Computed values

When Li3Rh4W (space group I4/mmm, No. 139) is calculated with r2SCAN, the imaginary part of the dielectric constant due to interband transitions at 3 eV is 19 and the imaginary part of the dielectric constant due to interband transitions at 5 eV is 7.8.

We ran r2SCAN on As2Ca4N (space group I4/mmm, No. 139) and found that its imaginary part of the dielectric constant due to interband transitions at 0.5 eV is 23, its imaginary part of the dielectric constant due to interband transitions at 0.75 eV is 11, its imaginary part of the dielectric constant due to interband transitions at 1 eV is 8.9, its imaginary part of the dielectric constant due to interband transitions at 1.25 eV is 4.8, its imaginary part of the dielectric constant due to interband transitions at 1.5 eV is 1.9 and its imaginary part of the dielectric constant due to interband transitions at 2 eV is 0.17.

We ran r2SCAN on B2GeIr5Zn2 (space group P4/mbm, No. 127) and found that its imaginary part of the dielectric constant due to interband transitions at 0.5 eV is 38, its imaginary part of the dielectric constant due to interband transitions at 0.75 eV is 29, its imaginary part of the dielectric constant due to interband transitions at 1 eV is 25, its imaginary part of the dielectric constant due to interband transitions at 1.25 eV is 19, its imaginary part of the dielectric constant due to interband transitions at 1.5 eV is 17 and its imaginary part of the dielectric constant due to interband transitions at 2 eV is 19.

When MoRu5Zr6 (space group Cmmm, No. 65) is calculated with r2SCAN, the imaginary part of the dielectric constant due to interband transitions at 3 eV is 24 and the imaginary part of the dielectric constant due to interband transitions at 5 eV is 14.

We ran r2SCAN on GaHf2V3 (space group R-3m, No. 166) and found that its imaginary part of the dielectric constant due to interband transitions at 0.5 eV is 66, its imaginary part of the dielectric constant due to interband transitions at 0.75 eV is 49, its imaginary part of the dielectric constant due to interband transitions at 1 eV is 34, its imaginary part of the dielectric constant due to interband transitions at 1.25 eV is 29, its imaginary part of the dielectric constant due to interband transitions at 1.5 eV is 28 and its imaginary part of the dielectric constant due to interband transitions at 2 eV is 20.

When Ni3Zn9Zr (space group C2/m, No. 12) is calculated with r2SCAN, the imaginary part of the dielectric constant due to interband transitions at 0.5 eV is 130, the imaginary part of the dielectric constant due to interband transitions at 0.75 eV is 82, the imaginary part of the dielectric constant due to interband transitions at 1 eV is 44, the imaginary part of the dielectric constant due to interband transitions at 1.25 eV is 26, the imaginary part of the dielectric constant due to interband transitions at 1.5 eV is 22 and the imaginary part of the dielectric constant due to interband transitions at 2 eV is 16.

We ran r2SCAN on AgGa3Y2Zn4 (space group P-4m2, No. 115) and found that its imaginary part of the dielectric constant due to interband transitions at 0.5 eV is 68, its imaginary part of the dielectric constant due to interband transitions at 0.75 eV is 42, its imaginary part of the dielectric constant due to interband transitions at 1 eV is 25, its imaginary part of the dielectric constant due to interband transitions at 1.25 eV is 19, its imaginary part of the dielectric constant due to interband transitions at 1.5 eV is 18 and its imaginary part of the dielectric constant due to interband transitions at 2 eV is 16.

We ran r²SCAN+rVV10 on C15 Bi2Rb and found that its imaginary part of the dielectric constant due to interband transitions at 0.5 eV is 142, its imaginary part of the dielectric constant due to interband transitions at 0.75 eV is 50, its imaginary part of the dielectric constant due to interband transitions at 1 eV is 20, its imaginary part of the dielectric constant due to interband transitions at 1.25 eV is 8.5, its imaginary part of the dielectric constant due to interband transitions at 1.5 eV is 4.4 and its imaginary part of the dielectric constant due to interband transitions at 2 eV is 2.2.